With HISS, we obtain for a substitutional Mo atom in face-centered cubic Rh (1-in-27 replacement) a D(E) averaged from about 0.4 eV below to about 0.4 eV above EF of 0.758 states/eV per atom.

Calculations on Mn substituting for Ge in scheelite ZrGeO4 (doped with 12.5% manganese) with r2SCAN+rVV10 yield a net magnetic moment of the simulation cell (spin only) of 3 μ_B and a maximum local spin moment of 2.489 μ_B.

Calculations on a two-dimensional structure of ordered GaSe0.5S0.5 (P2/m) (2-layer slab) with rVV10 yield a cleavage energy of 0.33 J m-2.

With r²SCAN, we obtain for a neutral P-on-Al antisite in In2AlP3 (C2221) (24-atom cell, from the pure elements) a formation energy of 3.54 eV.

With PBEsol, we obtain for Bi4PtNi3Ti3 (Cm) an enthalpy of formation of -0.34 eV per atom.

With PBEsol, we obtain for the (010) Al2InNiIr2Ti3 surface (Amm2) (6.2 Å thick) a D(E) averaged from about 0.2 eV below to about 0.2 eV above EF of 1.036 states/eV per atom.

With r²SCAN, we obtain for Pt4Co5Fe (Amm2) a theoretical energy gap of 0.00 eV.

Calculations on anti-NiAs-type NbN with r2SCAN+D3(BJ)+SOC yield a D(E) averaged from about 0.4 eV below to about 0.4 eV above EF of 0.187 states/eV per atom.